Computed values

[r2SCAN] interstitial H at the Σ5 (210)[001] symmetric tilt grain boundary in diamond-cubic Si, q = +1, areal solute density of 1 per 0.99 nm² (remark: not checked against measurements; no finite-size charge correction): segregation energy at the most stable site, relative to an interstitial site in bulk Si (negative = favorable segregation) = -0.38 eV